First-principles data

Formula	Space group	Case	Functional	Result
BaTi5O11 (barium pentatitanate)	P21/c	(12-1) slab	r²SCAN	E_surf 0.96 J/m²
AgCdAuSnS4	I-4	-	r2SCAN+rVV10	formation energy from the elements -0.35 eV/atom
Pa2Ni9P	Immm	compare: mixture	RPBE against the same mixture relaxed again	RPBE energy relative to the mixture of competing phases 3 meV atom⁻¹
PtGa3	Cmcm	(021) slab	r²SCAN	E_surf 0.63 J/m²
AlTaO4 (aluminium tantalate)	C2/m	-	r²SCAN	optical dielectric constant 3.65; min. optical phonon freq. (Γ point) 97 cm-1; highest zone-centre vibrational frequency including the LO shift 1049 cm-1
Be2Al5Si2As9	C2	Ga_Si center	derived from HSE06, and from a hydrogen-like model (on r2SCAN's band mass), and from the study of a defect (r2SCAN, against HSE06's band edges)	formation energy of ionized Ga at the VBM -0.57 eV
LuMnSi2	C2/m	-	r²SCAN	total magnetic moment per atom 0.00 Bohr magnetons per atom
Li2BeSiC2	I-42d	-	TASK	excess of the minimum direct energy gap over Eg (DFT, TASK functional) 0.00 eV